Relaxed structures from a DFT study of a Si dangling bond (backed by three O) near the interface of SiO2 on Si0.5Ge0.5(001) strained to Si

They can include metastable forms and reference structures, such as a clean host or a free molecule. Learned potentials proposed many of the starting structures, and made any amorphous part.

A reaction's end (Ge44H8NO69Si89, net moment 1 μB), relaxed in r2SCAN:
211
Lattice="10.8886 0 0 0 10.8886 0 0.5626 0.159 30.5215" pbc="T T T"
O 2.863 8.156 0.138
O 8.379 2.664 0.251
Si 4.39 4.151 0.63
Si 1.687 7.087 0.591
Si 3.935 9.317 0.627
Si 1.313 1.23 0.706
Si 9.135 9.099 0.743
Si 7.28 1.54 0.758
Si 9.447 3.779 0.838
Si 7.499 7.345 0.759
Si 2.795 5.396 1.871
Ge 5.62 8.226 1.943
Ge 5.716 2.798 2.043
Si 8.311 5.492 1.995
Ge 0.134 8.232 1.966
Si 2.81 10.874 2.004
Si 8.275 10.818 2.113
Ge 0.108 2.632 2.174
Ge 4.203 6.763 3.308
Ge 4.216 1.386 3.358
Si 1.532 4.081 3.397
Ge 9.711 6.788 3.429
Si 1.488 9.551 3.432
Si 7.018 4.156 3.47
Si 6.878 9.551 3.484
Ge 9.619 1.262 3.554
Si 2.874 8.173 4.744
Si 2.888 2.763 4.79
Ge 5.555 5.431 4.831
Si 8.305 8.189 4.795
Si 8.32 2.761 4.852
Ge 0.17 5.394 4.853
Ge 0.143 10.808 4.93
Ge 5.531 10.896 4.87
Ge 1.548 1.38 6.225
Ge 6.963 1.392 6.247
Si 4.194 4.081 6.238
Ge 1.568 6.814 6.216
Ge 6.973 6.821 6.223
Si 4.154 9.508 6.219
Si 9.662 4.063 6.258
Si 9.611 9.482 6.273
Si 2.869 5.42 7.644
Si 8.3 5.405 7.621
Ge 0.149 8.167 7.643
Ge 5.577 8.211 7.634
Si 2.838 10.851 7.628
Si 8.289 10.863 7.645
Ge 0.159 2.741 7.667
Ge 5.585 2.771 7.658
Ge 4.181 1.355 9.017
Ge 9.649 6.763 9.033
Si 1.51 9.526 9.049
Ge 9.635 1.346 9.067
Si 1.547 4.079 9.056
Si 6.984 4.093 9.062
Ge 4.205 6.806 9.061
Si 6.949 9.546 9.055
Si 2.888 2.743 10.448
Si 8.3 8.168 10.396
Ge 5.552 10.89 10.45
Si 8.306 2.753 10.474
Ge 5.604 5.417 10.475
Ge 11.034 5.38 10.456
Si 2.855 8.207 10.453
Ge 11.025 10.841 10.48
Ge 1.541 6.777 11.847
Si 9.597 9.478 11.82
Ge 1.562 1.356 11.857
Ge 6.915 1.401 11.877
Si 4.223 4.069 11.87
Si 9.664 4.064 11.887
Ge 7.008 6.814 11.872
Si 4.171 9.569 11.859
Ge 10.96 8.113 13.212
Ge 5.588 8.244 13.204
Si 8.22 10.803 13.177
Ge 11.07 2.725 13.269
Si 2.911 5.411 13.258
Si 8.343 5.413 13.29
Si 2.866 10.886 13.326
Ge 5.563 2.792 13.376
Ge 9.605 1.244 14.506
Ge 4.271 6.848 14.627
Si 1.46 9.439 14.557
Si 1.594 4.073 14.658
Si 7.023 4.144 14.746
Si 6.917 9.537 14.677
Ge 4.175 1.392 14.827
Ge 9.645 6.775 14.765
Si 10.937 10.716 15.864
Si 8.377 2.655 15.971
Si 2.805 8.164 15.97
Ge 11.131 5.38 16.099
Ge 5.82 5.706 16.122
Si 8.271 8.234 16.085
Si 3.026 2.991 16.222
Ge 5.62 10.884 16.185
O 1.087 0.885 16.565
Si 10.085 3.599 17.254
Si 7.32 1.162 17.429
Si 4.238 4.597 17.36
Si 1.835 6.576 17.398
Si 3.981 9.595 17.365
Si 9.445 9.749 17.377
Si 0.811 1.99 17.719
O 2.304 2.646 17.714
Ge 6.953 7.174 17.776
O 3.075 5.63 17.913
O 8.418 10.925 17.921
H 3.066 10.545 18.059
O 5.025 3.967 18.64
H 9.659 3.989 18.61
O 6.819 2.003 18.737
O 1.123 7.205 18.721
O 10.006 8.957 18.705
Si 5.349 8.543 18.888
O 11.234 1.176 19.04
Si 6.335 3.403 19.391
O 7.56 4.474 19.423
O 9.61 6.409 19.475
Si 10.651 7.665 19.454
Si 8.026 6.026 19.66
O 5.962 9.834 19.727
O 4.769 7.52 20.043
Si 10.947 1.22 20.627
O 5.868 3.118 20.896
O 11.062 8.128 20.948
O 9.357 1.163 20.99
O 0.694 2.597 21.152
O 7.758 6.326 21.248
Si 5.666 10.402 21.22
O 4.681 0.79 21.265
O 0.727 10.766 21.262
O 3.277 2.96 21.521
Si 4.577 7.669 21.65
Si 4.738 2.339 21.741
O 7.064 10.883 21.846
O 1.615 4.968 21.874
Si 10.957 9.428 21.906
O 3.051 7.277 22.006
Si 8.618 0.248 22.119
Si 1.796 3.349 22.053
O 4.948 9.202 22.052
O 9.377 9.707 22.159
O 5.534 6.673 22.479
Si 7.03 6.107 22.687
Si 2.341 6.067 22.813
O 7.002 4.546 23.142
H 2.812 0.337 23.267
O 5.233 2.508 23.277
O 0.809 9.145 23.306
O 8.755 0.976 23.547
O 1.51 2.844 23.559
O 3.487 5.237 23.604
O 1.339 6.663 23.923
O 7.715 6.958 23.883
Si 6.223 3.493 24.108
H 1.961 3.247 24.308
Si 0.679 8.032 24.471
O 10.03 7.725 24.767
Si 8.114 1.207 25.004
O 7.225 2.561 24.964
Si 3.934 5.123 25.143
O 5.348 4.353 25.166
Si 8.593 7.206 25.22
H 3.247 10.773 25.313
O 7.212 10.797 25.419
O 2.756 4.22 25.81
O 4.064 6.579 25.812
O 1.385 8.544 25.809
O 9.345 1.434 26.025
O 8.726 5.798 26.029
O 7.975 8.359 26.187
O 5.457 8.825 26.192
N 2.778 10.813 26.204
Si 6.897 9.55 26.418
O 0.772 2.717 26.67
H 3.08 0.714 26.751
Si 4.555 7.67 26.909
Si 2.146 9.433 26.928
Si 2.055 3.584 27.117
Si 10.181 2.228 27.151
O 9.366 3.594 27.507
Si 8.988 5.177 27.504
O 3.266 8.399 27.553
O 3.154 2.623 27.822
O 5.317 4.169 27.921
O 6.923 10.177 27.92
O 5.435 6.848 28.009
O 1.675 4.786 28.113
O 1.136 9.912 28.107
O 10.216 6.022 28.179
O 5.397 1.462 28.253
O 10.394 1.169 28.366
O 7.629 5.361 28.356
Si 4.599 2.841 28.523
Si 6.042 5.467 28.6
Si 6.172 0.236 28.995
Si 0.605 5.538 29.06
Si 11.042 10.743 29.081
O 9.911 9.74 29.684
O 1.405 6.738 29.789
O 5.107 10.222 29.821
H 7.758 7.278 29.851
O 7.26 0.922 29.967
O 4.43 3.144 30.106
O 10.924 4.471 30.121
H 2.442 2.272 30.209
O 5.754 5.4 30.202
O 0.944 0.318 30.411

A reaction's end (Ge44H8NO69Si89, net moment 1 μB), relaxed in r2SCAN:
211
Lattice="10.8886 0 0 0 10.8886 0 0.5626 0.159 30.5215" pbc="T T T"
O 2.864 8.16 0.138
O 8.378 2.669 0.247
Si 4.39 4.152 0.627
Si 1.689 7.09 0.591
Si 3.936 9.32 0.627
Si 1.316 1.232 0.702
Si 9.14 9.102 0.735
Si 7.28 1.544 0.754
Si 9.447 3.783 0.836
Si 7.501 7.349 0.755
Si 2.796 5.397 1.869
Ge 5.621 8.228 1.94
Ge 5.716 2.8 2.04
Si 8.311 5.496 1.992
Ge 0.135 8.235 1.965
Si 2.811 10.877 2.003
Si 8.277 10.82 2.106
Ge 0.107 2.632 2.169
Ge 4.204 6.765 3.305
Ge 4.217 1.389 3.357
Si 1.532 4.082 3.393
Ge 9.711 6.791 3.426
Si 1.488 9.554 3.431
Si 7.017 4.159 3.466
Si 6.88 9.553 3.479
Ge 9.618 1.263 3.551
Si 2.875 8.175 4.741
Si 2.887 2.765 4.787
Si 8.319 2.763 4.849
Ge 0.17 5.395 4.849
Ge 5.555 5.433 4.829
Si 8.305 8.192 4.792
Ge 0.142 10.81 4.927
Ge 5.532 10.898 4.867
Ge 1.547 1.383 6.223
Ge 6.963 1.394 6.245
Si 4.194 4.083 6.236
Ge 1.568 6.815 6.213
Ge 6.973 6.824 6.221
Si 4.155 9.51 6.216
Si 9.662 4.065 6.255
Si 9.61 9.484 6.271
Si 2.869 5.422 7.641
Si 8.299 5.407 7.618
Ge 0.148 8.168 7.641
Ge 5.576 8.213 7.632
Si 2.838 10.853 7.626
Si 8.288 10.865 7.643
Ge 0.159 2.743 7.664
Ge 5.585 2.772 7.656
Ge 4.18 1.357 9.014
Ge 9.649 6.765 9.03
Si 1.51 9.528 9.046
Ge 9.634 1.348 9.065
Si 1.546 4.081 9.054
Si 6.984 4.095 9.059
Ge 4.204 6.808 9.059
Si 6.948 9.548 9.052
Si 2.887 2.744 10.446
Si 8.3 8.169 10.394
Ge 5.551 10.891 10.448
Si 8.305 2.754 10.472
Ge 5.603 5.418 10.473
Ge 11.032 5.382 10.454
Si 2.854 8.208 10.451
Ge 11.024 10.842 10.478
Ge 1.54 6.779 11.846
Si 9.595 9.479 11.818
Ge 1.561 1.357 11.855
Ge 6.913 1.403 11.875
Si 4.221 4.071 11.868
Si 9.663 4.065 11.885
Ge 7.007 6.815 11.869
Si 4.169 9.571 11.857
Ge 10.958 8.114 13.211
Ge 5.586 8.245 13.201
Si 8.218 10.804 13.174
Ge 11.07 2.727 13.266
Si 2.909 5.412 13.256
Si 8.341 5.415 13.287
Si 2.865 10.887 13.323
Ge 5.561 2.793 13.375
Ge 9.604 1.245 14.502
Ge 4.27 6.848 14.626
Si 1.459 9.44 14.556
Si 1.593 4.074 14.657
Si 7.021 4.146 14.744
Si 6.914 9.538 14.674
Ge 4.172 1.393 14.826
Ge 9.643 6.776 14.764
Si 10.935 10.717 15.86
Si 8.376 2.656 15.967
Si 2.804 8.165 15.969
Ge 11.129 5.38 16.098
Ge 5.817 5.706 16.123
Si 8.267 8.234 16.082
Si 3.023 2.991 16.223
Ge 5.617 10.884 16.182
O 1.084 0.886 16.564
Si 10.082 3.599 17.252
Si 7.318 1.163 17.422
Si 4.236 4.597 17.362
Si 1.833 6.577 17.396
Si 3.978 9.597 17.365
Si 9.441 9.75 17.371
Si 0.807 1.99 17.719
O 2.3 2.645 17.714
Ge 6.948 7.178 17.776
O 3.072 5.631 17.913
O 8.415 10.926 17.916
H 3.062 10.549 18.054
O 5.021 3.969 18.645
H 9.654 3.99 18.607
O 6.816 2.005 18.729
O 1.119 7.208 18.717
O 10.001 8.958 18.698
Si 5.344 8.548 18.893
O 11.229 1.174 19.038
Si 6.334 3.402 19.39
O 7.557 4.476 19.422
Si 10.646 7.666 19.448
O 9.606 6.409 19.468
Si 8.023 6.027 19.657
O 5.953 9.838 19.733
O 4.765 7.522 20.046
Si 10.948 1.215 20.628
O 5.874 3.108 20.895
O 11.052 8.13 20.942
O 9.36 1.158 20.997
O 0.695 2.594 21.149
O 7.757 6.329 21.246
Si 5.667 10.399 21.232
O 4.68 0.784 21.295
O 0.734 10.764 21.26
O 3.28 2.96 21.503
Si 4.738 2.34 21.742
Si 4.575 7.666 21.653
O 1.616 4.964 21.866
Si 10.967 9.426 21.907
O 7.071 10.869 21.851
Si 1.802 3.346 22.044
O 3.048 7.274 22.009
Si 8.623 0.248 22.132
O 4.949 9.196 22.061
O 9.393 9.713 22.186
O 5.533 6.669 22.48
Si 7.031 6.109 22.685
Si 2.337 6.062 22.811
O 7.004 4.549 23.142
O 5.22 2.523 23.28
O 0.84 9.122 23.289
O 8.745 0.99 23.554
O 1.53 2.838 23.55
O 3.485 5.235 23.601
O 1.33 6.645 23.923
O 7.72 6.963 23.878
Si 6.216 3.503 24.109
H 1.973 3.251 24.299
Si 0.687 8.026 24.465
O 10.033 7.742 24.763
H 0.686 0.414 24.905
Si 8.1 1.216 25.01
O 7.209 2.567 24.968
Si 3.929 5.129 25.141
O 5.348 4.369 25.167
Si 8.597 7.215 25.215
H 3.35 10.735 25.336
O 7.199 10.802 25.416
O 2.754 4.224 25.809
O 4.053 6.586 25.81
O 1.402 8.528 25.803
O 9.315 1.449 26.047
O 8.735 5.809 26.027
O 7.973 8.366 26.181
O 5.454 8.826 26.189
N 2.811 10.8 26.184
Si 6.894 9.553 26.415
H 3.055 0.727 26.722
O 0.767 2.721 26.67
Si 4.552 7.671 26.908
Si 2.152 9.432 26.916
Si 2.05 3.589 27.115
Si 10.174 2.238 27.156
O 9.371 3.61 27.514
Si 8.991 5.191 27.503
O 3.267 8.404 27.557
O 3.15 2.627 27.818
O 5.317 4.169 27.918
O 6.92 10.178 27.918
O 5.43 6.848 28.006
O 1.671 4.793 28.11
O 1.134 9.937 28.075
O 5.393 1.464 28.248
O 10.215 6.037 28.184
O 7.628 5.371 28.349
O 10.393 1.182 28.373
Si 4.596 2.842 28.519
Si 6.04 5.468 28.596
Si 6.17 0.239 28.992
Si 0.604 5.546 29.06
Si 11.047 10.751 29.071
O 9.923 9.741 29.676
O 1.409 6.744 29.788
H 7.757 7.281 29.847
O 5.108 10.227 29.821
O 7.26 0.928 29.96
O 4.429 3.146 30.101
O 10.925 4.478 30.121
H 2.444 2.28 30.211
O 5.755 5.401 30.199
O 0.96 0.315 30.398

A reaction's end (Ge44H8NO69Si89, net moment 1 μB), relaxed in r2SCAN:
211
Lattice="10.8886 0 0 0 10.8886 0 0.5626 0.159 30.5215" pbc="T T T"
O 2.86 8.172 0.099
O 8.379 2.674 0.24
Si 4.396 4.136 0.646
Si 1.699 7.096 0.598
Si 3.928 9.322 0.641
Si 1.333 1.27 0.736
Si 7.285 1.561 0.787
Si 7.495 7.357 0.778
Si 9.128 9.097 0.76
Si 9.425 3.791 0.877
Si 2.793 5.391 1.86
Ge 5.613 8.24 1.948
Si 8.294 5.497 2.011
Ge 0.132 8.233 1.965
Si 2.811 10.88 2.008
Ge 5.717 2.804 2.067
Si 8.273 10.816 2.113
Ge 0.092 2.637 2.19
Ge 4.196 6.766 3.305
Ge 4.213 1.389 3.372
Si 1.535 4.082 3.394
Ge 9.705 6.794 3.434
Si 1.488 9.552 3.43
Si 7.018 4.165 3.488
Si 6.88 9.553 3.486
Ge 9.603 1.262 3.568
Si 2.869 8.176 4.736
Si 2.883 2.771 4.787
Ge 0.168 5.389 4.849
Ge 5.548 5.434 4.837
Si 8.302 8.199 4.787
Si 8.311 2.77 4.858
Ge 0.14 10.803 4.928
Ge 5.531 10.891 4.874
Ge 1.549 1.381 6.222
Si 4.187 4.082 6.24
Ge 1.569 6.812 6.212
Ge 6.979 6.826 6.222
Si 4.149 9.502 6.217
Ge 6.963 1.392 6.251
Si 9.66 4.061 6.26
Si 9.604 9.48 6.272
Si 2.863 5.416 7.638
Si 8.295 5.4 7.612
Ge 0.146 8.167 7.633
Ge 5.574 8.212 7.627
Si 2.835 10.845 7.62
Si 8.283 10.857 7.638
Ge 0.156 2.74 7.66
Ge 5.58 2.772 7.652
Ge 4.176 1.352 9.009
Si 1.546 4.076 9.05
Ge 9.643 6.763 9.023
Si 1.509 9.523 9.04
Si 6.947 9.543 9.049
Ge 9.629 1.344 9.058
Si 6.985 4.09 9.052
Ge 4.199 6.805 9.053
Si 2.884 2.741 10.439
Ge 11.029 5.378 10.445
Si 2.852 8.207 10.442
Si 8.297 8.167 10.386
Ge 5.549 10.884 10.44
Si 8.303 2.753 10.462
Ge 5.601 5.411 10.462
Ge 11.02 10.835 10.468
Ge 1.56 1.349 11.845
Ge 1.541 6.774 11.835
Si 9.594 9.474 11.812
Si 4.166 9.566 11.849
Ge 6.916 1.396 11.866
Si 4.221 4.064 11.859
Si 9.661 4.061 11.875
Ge 7.006 6.808 11.859
Si 2.908 5.405 13.242
Ge 10.96 8.113 13.2
Ge 5.586 8.241 13.189
Si 8.22 10.798 13.168
Ge 11.07 2.724 13.253
Si 8.338 5.407 13.276
Si 2.862 10.88 13.315
Ge 5.56 2.787 13.364
Ge 9.607 1.241 14.496
Si 1.593 4.071 14.643
Ge 4.265 6.845 14.613
Si 1.457 9.437 14.55
Si 7.02 4.139 14.733
Ge 9.642 6.772 14.747
Si 6.912 9.534 14.664
Ge 4.17 1.388 14.816
Si 10.933 10.71 15.856
Si 8.372 2.65 15.957
Si 2.802 8.161 15.961
Ge 11.13 5.382 16.08
Ge 5.812 5.7 16.107
Si 8.267 8.23 16.068
Si 3.026 2.992 16.205
Ge 5.616 10.881 16.175
O 1.081 0.861 16.592
Si 10.078 3.604 17.229
Si 4.235 4.594 17.35
Si 7.32 1.154 17.414
Si 1.836 6.568 17.383
Si 3.976 9.593 17.358
Si 9.436 9.742 17.36
Si 0.806 2.006 17.701
O 2.301 2.652 17.702
Ge 6.941 7.176 17.757
O 3.073 5.626 17.916
O 8.415 10.918 17.924
H 3.069 10.538 18.069
O 5.016 3.962 18.642
H 9.663 3.985 18.594
O 6.816 1.992 18.732
O 1.122 7.193 18.716
O 10 8.954 18.7
Si 5.343 8.543 18.881
O 11.234 1.239 19.057
Si 6.334 3.396 19.371
O 7.557 4.468 19.42
Si 10.643 7.652 19.426
O 9.602 6.399 19.467
Si 8.012 6.027 19.623
O 5.939 9.837 19.743
O 4.776 7.521 20.059
Si 10.928 1.234 20.628
O 5.88 3.108 20.89
O 11.049 8.11 20.936
O 9.335 1.172 20.992
O 0.675 2.574 21.246
O 7.738 6.336 21.221
Si 5.638 10.408 21.225
O 0.701 10.764 21.239
O 4.649 0.795 21.305
O 3.279 2.99 21.5
Si 4.736 2.356 21.728
Si 4.577 7.675 21.655
Si 10.925 9.424 21.856
O 7.032 10.894 21.866
O 1.582 4.948 21.96
O 3.05 7.266 22.017
Si 8.594 0.244 22.102
Si 1.811 3.329 22.089
O 4.918 9.213 22.072
O 9.347 9.698 22.127
O 5.541 6.705 22.517
Si 7.041 6.127 22.664
Si 2.339 6.073 22.836
O 7.005 4.571 23.145
O 5.213 2.542 23.277
O 0.776 9.169 23.274
O 8.757 0.946 23.547
O 1.645 2.788 23.613
O 3.486 5.257 23.638
O 7.781 6.972 23.843
O 1.347 6.697 23.954
Si 6.222 3.515 24.096
H 2 3.325 24.33
Si 0.671 8.071 24.44
O 7.227 2.569 24.941
O 10.053 7.789 24.859
Si 8.118 1.219 24.993
O 5.359 4.37 25.175
Si 3.947 5.138 25.167
Si 8.599 7.216 25.212
O 7.202 10.823 25.443
H 2.488 0.343 25.504
O 1.446 8.69 25.726
O 2.761 4.256 25.849
O 4.075 6.61 25.826
H 3.923 10.515 25.908
O 9.364 1.448 26
O 8.739 5.813 26.015
O 7.921 8.346 26.169
O 5.415 8.912 26.241
N 3.014 10.815 26.275
Si 6.913 9.577 26.448
O 0.822 2.646 26.666
Si 4.596 7.666 26.931
H 3.189 0.684 26.951
Si 2.117 9.356 27.001
Si 10.189 2.237 27.139
Si 2.07 3.567 27.141
O 9.416 3.622 27.461
Si 9.02 5.2 27.494
O 3.285 8.416 27.571
O 3.196 2.579 27.777
O 5.339 4.164 27.904
O 6.96 10.177 27.948
O 5.475 6.848 28.005
O 1.114 10.021 28.027
O 10.26 6.039 28.143
O 5.4 1.426 28.207
O 1.666 4.726 28.162
O 7.656 5.354 28.337
O 10.357 1.188 28.361
Si 4.638 2.826 28.517
Si 6.073 5.449 28.614
Si 6.188 0.237 29.025
Si 0.608 5.542 29.09
Si 11.018 10.793 29.11
O 9.944 9.74 29.68
O 1.438 6.753 29.755
O 5.1 10.219 29.804
H 7.749 7.28 29.867
O 7.25 0.969 29.969
O 4.471 3.123 30.086
O 10.879 4.513 30.142
O 5.765 5.382 30.196
H 2.457 2.335 30.252
O 1.003 0.367 30.359

A reaction's end (Ge44H8NO69Si89, net moment 1 μB), relaxed in r2SCAN:
211
Lattice="10.8886 0 0 0 10.8886 0 0.5626 0.159 30.5215" pbc="T T T"
O 2.861 8.158 0.123
O 8.381 2.666 0.239
Si 4.385 4.163 0.616
Si 1.682 7.093 0.578
Si 3.934 9.316 0.615
Si 1.31 1.231 0.693
Si 7.28 1.545 0.748
Si 7.496 7.348 0.748
Si 9.128 9.106 0.733
Si 9.449 3.782 0.825
Si 2.791 5.404 1.861
Ge 5.618 8.227 1.933
Ge 5.713 2.806 2.025
Si 8.312 5.495 1.982
Ge 0.131 8.239 1.953
Si 2.809 10.876 1.989
Si 8.272 10.824 2.106
Ge 0.109 2.635 2.162
Ge 4.216 1.391 3.342
Ge 4.202 6.766 3.298
Si 1.532 4.085 3.386
Ge 9.711 6.793 3.416
Si 1.488 9.555 3.419
Ge 9.62 1.266 3.544
Si 7.018 4.159 3.456
Si 6.876 9.553 3.474
Si 2.874 8.178 4.733
Si 2.889 2.766 4.777
Si 8.32 2.765 4.84
Ge 0.169 5.398 4.841
Ge 5.556 5.434 4.819
Si 8.305 8.193 4.783
Ge 0.144 10.811 4.918
Ge 5.529 10.901 4.858
Ge 1.549 1.384 6.213
Ge 6.964 1.395 6.235
Si 4.196 4.084 6.226
Si 9.662 4.067 6.246
Ge 1.569 6.817 6.204
Ge 6.974 6.824 6.211
Si 4.154 9.513 6.208
Si 9.612 9.485 6.261
Ge 5.587 2.773 7.647
Si 2.871 5.423 7.631
Si 8.3 5.409 7.609
Ge 0.15 8.17 7.632
Ge 5.577 8.215 7.622
Si 2.839 10.855 7.618
Si 8.29 10.866 7.633
Ge 0.16 2.744 7.654
Ge 4.183 1.358 9.005
Si 1.549 4.082 9.044
Ge 4.206 6.809 9.049
Ge 9.651 6.765 9.021
Si 1.512 9.529 9.038
Si 6.95 9.549 9.042
Ge 9.636 1.348 9.055
Si 6.986 4.096 9.05
Si 2.891 2.746 10.436
Ge 11.036 5.383 10.445
Si 2.857 8.209 10.442
Si 8.302 8.17 10.384
Ge 5.554 10.892 10.438
Si 8.309 2.755 10.462
Ge 5.606 5.42 10.463
Ge 11.027 10.843 10.469
Ge 1.566 1.358 11.845
Ge 1.543 6.779 11.837
Si 9.599 9.479 11.808
Si 4.174 9.571 11.848
Ge 6.918 1.403 11.865
Si 4.225 4.072 11.858
Si 9.668 4.066 11.876
Ge 7.011 6.816 11.86
Si 2.914 5.413 13.247
Ge 10.961 8.114 13.202
Ge 5.592 8.246 13.193
Si 8.223 10.804 13.164
Ge 11.076 2.728 13.257
Si 8.346 5.416 13.278
Si 2.869 10.888 13.314
Ge 5.566 2.795 13.364
Ge 9.611 1.244 14.492
Si 1.463 9.44 14.545
Si 1.598 4.075 14.649
Ge 4.275 6.849 14.616
Si 7.027 4.146 14.734
Si 6.922 9.538 14.665
Ge 4.179 1.395 14.814
Ge 9.648 6.775 14.756
Si 10.941 10.717 15.852
Si 8.385 2.656 15.955
Si 2.808 8.165 15.957
Ge 11.134 5.38 16.092
Ge 5.824 5.708 16.112
Si 8.275 8.235 16.077
Si 3.031 2.992 16.213
Ge 5.625 10.887 16.169
O 1.091 0.888 16.552
Si 10.089 3.597 17.246
Si 3.983 9.602 17.346
Si 7.328 1.163 17.409
Si 4.242 4.599 17.352
Si 1.838 6.579 17.389
Si 9.451 9.749 17.368
Si 0.817 1.987 17.712
O 2.309 2.645 17.705
Ge 6.953 7.179 17.768
O 3.077 5.632 17.903
O 8.422 10.926 17.908
H 3.069 10.553 18.04
O 5.029 3.974 18.634
H 9.655 3.987 18.6
O 6.828 2.011 18.713
O 1.127 7.209 18.712
O 10.011 8.962 18.699
Si 5.342 8.549 18.874
O 0.361 1.165 19.031
Si 6.342 3.404 19.378
O 7.562 4.481 19.422
Si 10.656 7.667 19.447
O 9.614 6.412 19.462
Si 8.03 6.033 19.651
O 5.952 9.834 19.722
O 4.745 7.523 20.018
Si 10.955 1.203 20.617
O 5.88 3.096 20.879
O 11.066 8.124 20.944
O 9.362 1.139 20.968
O 0.694 2.579 21.152
O 7.766 6.343 21.239
Si 5.666 10.387 21.223
O 4.681 0.774 21.293
O 0.74 10.756 21.261
O 3.285 2.952 21.484
Si 4.562 7.655 21.627
Si 4.744 2.334 21.727
O 7.071 10.856 21.84
O 1.613 4.945 21.865
Si 10.971 9.42 21.909
Si 1.809 3.329 22.039
O 3.036 7.264 21.99
O 4.947 9.179 22.046
Si 8.625 0.236 22.108
O 9.393 9.701 22.17
O 5.516 6.64 22.435
Si 7.019 6.106 22.666
Si 2.334 6.051 22.799
O 7.016 4.543 23.114
O 5.23 2.529 23.263
O 0.828 9.132 23.308
O 8.759 0.988 23.524
O 1.561 2.807 23.546
O 3.484 5.23 23.591
O 1.325 6.638 23.906
O 7.659 6.963 23.883
Si 6.23 3.505 24.091
H 1.996 3.236 24.29
Si 0.655 8.002 24.454
O 9.995 7.706 24.691
O 7.235 2.571 24.943
Si 8.123 1.216 24.984
O 5.367 4.383 25.145
Si 3.942 5.133 25.128
H 2.928 10.773 25.138
Si 8.569 7.205 25.199
O 7.227 10.803 25.398
H 4.81 1.423 25.621
O 2.775 4.223 25.805
O 4.057 6.596 25.785
O 1.317 8.474 25.829
O 9.353 1.443 26.004
O 8.72 5.802 26.014
N 2.631 10.787 26.1
O 7.981 8.367 26.174
O 5.463 8.837 26.172
Si 6.903 9.56 26.4
H 2.972 0.708 26.592
O 0.771 2.734 26.651
Si 4.55 7.687 26.882
Si 2.093 9.41 26.9
Si 10.183 2.236 27.134
Si 2.056 3.594 27.105
O 9.361 3.598 27.494
Si 8.979 5.18 27.489
O 3.263 8.43 27.516
O 3.14 2.622 27.818
O 5.3 4.174 27.905
O 6.924 10.191 27.9
O 5.419 6.856 27.986
O 1.672 4.801 28.095
O 1.126 9.892 28.112
O 10.204 6.024 28.169
O 10.403 1.173 28.345
O 5.393 1.47 28.262
O 7.615 5.365 28.333
Si 4.586 2.846 28.515
Si 6.027 5.475 28.579
Si 6.175 0.239 28.987
Si 0.599 5.544 29.046
Si 11.035 10.745 29.07
O 9.895 9.753 29.676
O 1.398 6.744 29.777
H 7.755 7.28 29.839
O 5.115 10.216 29.808
O 7.266 0.919 29.958
O 4.416 3.159 30.096
O 10.925 4.472 30.106
H 2.438 2.271 30.194
O 5.743 5.412 30.182
O 0.936 0.321 30.401
